Simulation summary

| formula | symmetry | system | functional | remark | result |
|---|---|---|---|---|---|
| one Mo atom on free-standing monolayer 1H-WSe2 with a vacancy of one W and all its six Se neighbours | - | - | RPBE on r²SCAN+rVV10 geometries | not checked against measurements; the empty opening is metastable; leaving the opening costs more | penetration barrier through the sheet from the landing site 0.66 eV |
| the gas-phase reaction Ti(vinyl)Cl3 → TiCl3 + vinyl | - | - | ωB97M(2)//PBE0-D3(BJ) | not checked against measurements | BDE at 298 K 254.5 kJ mol⁻¹ |
| hafnium zirconate (HfZrO4) | #4 | C at the Hf position (CHf), an ordered alloy | HSE06 | the carriers may be the host's own; a charge may not be stable; a further charge may be stable | highest stable charge state 4 e |
| 5-layer stack of BN in Ab Ba Ab Ba Ab stacking | - | sites lettered from the bottom, anions in capitals | r²SCAN+rVV10 | not checked against measurements | difference in mean electrostatic potential at the atomic sites (layer 5 minus layer 4, counted from the bottom) -26.2 mV; Δn_e transferred upwards from layer 4 to layer 5 0.17 ×10¹² cm⁻² |
| Ru(chd)(CO)2 adsorbed on Ru(10-15) | - | chd: 1,3-cyclohexadiene | r²SCAN+rVV10//rev-vdW-DF2 | the same calculation in rev-vdW-DF2 missed its lab check; some starts fell apart, so it may be short-lived | energy of formation from Ru(s), CH4(g), H2O(g) and H2(g) 6.35 eV |
| clean (111) surface of copper | - | reaction Hf(NMe2)4 → C8H23HfN4* + H* (by C-H scission; Hf(NMe2)4 = tetrakis(dimethylamido)hafnium) at a full inhibitor layer of thiophene (bound by thiophene → C4H3S* + ½ H2; 4.7 per nm²), 1.48 nm² cell, gas at 10 Pa | transition-state theory on r²SCAN+rVV10 | not checked against measurements; an unconfirmed saddle; the inhibitors move aside, over an unknown barrier; with estimated vibrations | Arrhenius E_a of the reaction from the adsorbed state at 250 °C 1.87 eV; log10 of the forward prefactor in s⁻¹ at 250 °C, with the adsorbed state as the initial state 9.9; log10 of the rate constant from the adsorbed state in s⁻¹ at 250 °C -8.1; log10 of the reaction probability per impingement at T = 250 °C -22.4 |
| amorphous In-Ga-Zn-O (In:Ga:Zn = 1:1:4) | - | O atom (bonded to 2 In and 1 Ga; 3.36 Å from the defect) at an O vacancy holding one H (charge -1; as H on metal; the missing O was bonded to 4 Zn; nearest metals Zn at 1.5 Å, Zn at 1.7 Å, In at 2.1 Å, Zn at 2.7 Å and Zn at 3.3 Å) | HSE06 on r²SCAN geometries | such values missed their lab check; a learned potential made the glass; it may ionize in a larger cell; metals trap two of the electrons, and in HSE06 such forms are almost never as stable as charge +1 | ¹⁷O C_Q 4.98 MHz |
| bare Mo(110) | - | band of the up-and-down vibration of H bonded to three Mo (mixed with the in-plane vibration of H bonded to three Mo; one mode per cell) at the reacting site after the step EtSH → SEt* + H* (EtSH dissociates at a bond to H), 1.1 nm² cell | r²SCAN+rVV10 | such values missed their lab check in r2SCAN+rVV10; the product may have lower forms | harmonic vibrational frequency 1244 cm^-1; harmonic wavenumber after deuteration (H → D) 884 cm^-1 |
| M-phase (P21/c) HfO2 (110) film with 16 layers of metal ions and vacuum on both sides | - | bare | r²SCAN+rVV10 | not checked against measurements | surface energy σ (mean of both faces) 1.90 J/m2; ΔE vs. bulk monoclinic (P21/c) 281.1 meV per cation; magnitude of the vacuum potential step across the slab 0.00 eV |
| reaction Cr(PF3)2(g) + e⁻ → Cr(PF3)(g) + PF3⁺(g) + 2e⁻ | - | - | B2GP-PLYP-D3(BJ)//ωB97X-D3(BJ) | not checked against measurements; spin-contaminated | reaction threshold energy from thermochemistry at 0 K 11.49 eV |
| elementary step CH3CH2C(O)CCHCHCH* + O* → CH3CH2C(O)CCHCHC* + OH* on Co(0001) | - | - | harmonic transition-state theory on r²SCAN+rVV10//rev-vdW-DF2 | the same calculation in rev-vdW-DF2 missed its lab check on barriers; its magnetic state may differ from rev-vdW-DF2's | log10 k_b (s⁻¹ per site, unit coverages) at 300 °C 5.4 |
| monoclinic ZrO2(-111) hydroxylated to 4.5 bridged OH groups/nm² | - | Zr atom (in C6H18N3O3Zr; bonded to 3 N, and to 2 O of the surface) of the adsorbed product of the step O-Zr(NMe2)3* + O3 → O-Zr(NMe2)2(NMeCH2-OOOH)* (earlier: Zr(NMe2)4 binds at O-H and loses NMe2 as HNMe2), coverage 0.75 per nm² | PBEsol ΔSCF on r²SCAN+rVV10 geometries | not checked against measurements; the product may have lower forms; less sure for a transition metal in a compound | core-level Zr 3d5/2 binding-energy shift (relative to Zr bonded to 4 N in gaseous Zr(NMe2)4) 0.19 eV |
| polar orthorhombic (Pca21) Hf0.5Zr0.5O2 with B on 12.5% of the cation sites and compensating vacancies on 3.12% of the O sites | - | stress-free, one quasi-random Hf14Zr14B4O62 cell | r2SCAN | - | tr(ε^S)/3 (static, relative) 22.7; static dielectric constant along the long a axis at fixed strain 18.8; ε_b at fixed strain (static) 23.1; κ along the polar axis c (static, fixed strain) 26.2 |
| Al–ligand bond cleavage on Al-terminated Al3Ti(110) (Al(CH3CH(CH2)CH3)Cl* → AlCl* + CH3CH(CH2)CH3*) | - | - | r²SCAN+rVV10//rev-vdW-DF2 | the same calculation in rev-vdW-DF2 missed its lab check; the top lies below the separated reactants or products | transition-state energy relative to the adsorbed reactant 0.39 eV |
| InGaZnO4 in the amorphous state | - | O atom (bonded to 1 In and 2 Ga; 3.95 Å from the defect) at interstitial H (charge +1; as a hydroxyl; nearest metals Zn at 2.5 Å, Ga at 2.5 Å, In at 2.6 Å, In at 3.4 Å and In at 3.4 Å) | r2SCAN | not checked against measurements; a learned potential made the glass; without the cell's charged background, about 0.2 eV higher per unit of positive charge; with the core hole its sign may differ | initial-state O 1s core-level binding energy shift relative to the O average in the defect-free film 0.05 eV; initial-state O 1s core-level binding energy shift relative to the same atom in the defect-free structure 0.05 eV |
| 2H-MoSe2 (P63/mmc) substitutionally doped with tantalum to 5.0×10²⁰ cm⁻³ (3.12% of the molybdenum sites) | - | bulk layered crystal, periodic array of neutral dopants, at the undoped r2SCAN+rVV10 lattice | r²SCAN+rVV10 | not checked against measurements; rough, as the carriers share unlike valleys | mean linear eigenstrain of the cell -0.029 %; c-axis lattice strain upon cell relaxation -0.592 %; eigenstrain perpendicular to the c axis 0.252 %; linear lattice dilation per unit dopant density -0.58 Å3; calculated lattice-strain component of ΔE_g upon doping -0.034 eV |